crystal, symmetry, system, functional, result, experiment
Mo2IrRh, P4/mmm, +0.8% biaxial strain in the (001) plane, MACE-MPA-0 (machine-learned potential), lowest optical phonon at the zone centre (negative if imaginary) 89.18 cm⁻¹, -
RhPt2Zn, P4/mmm, -, DFT (PBEsol), lowest optical phonon at the zone centre (negative if imaginary) 110.9 cm⁻¹; resistivity from phonons at 300 K (in the basal plane) 9.289 μΩ cm; resistivity from phonons at 300 K (along c) 11.06 μΩ cm; electron-phonon coupling constant λ 0.335; electrons' mean free path at 300 K 8.176 nm, -
WRh2, Immm, -, HISS, lowest optical phonon at the zone centre (negative if imaginary) 121.0 cm⁻¹, -
La2PtCu, Amm2, -, r2SCAN meta-GGA, lowest optical phonon at the zone centre (negative if imaginary) 69.64 cm⁻¹, -
Ni3PdCd8, Pm-3m, on the lattice of Ni3PdIn8, DFT (PBEsol), lowest optical phonon at the zone centre (negative if imaginary) 71.54 cm⁻¹, -
YVO4, I41/amd, -4.5% biaxial strain in the (001) plane, DFT (PBEsol), lowest optical phonon at the zone centre (negative if imaginary) -80.11 cm⁻¹; mean electronic relative permittivity 4.470; long-wavelength refractive index (mean over directions) 2.114; birefringence (extraordinary less ordinary index) 0.197, "unstrained YVO4 (I41/amd): size of the birefringence 0.2225 (single crystal, at 633 nm, 298 K); unstrained YVO4 (tetragonal, I41/amd): refractive index 2.1 (single crystal, average index)"
ZrNi2Si2, I4/mmm, "+2.4% biaxial strain in the (001) plane, other dimensions held", DFT (PBEsol), lowest optical phonon at the zone centre (negative if imaginary) 150.0 cm⁻¹, -
HfZr3Pt2, P4mm, -, HSE06 hybrid DFT, lowest optical phonon at the zone centre (negative if imaginary) 69.14 cm⁻¹, -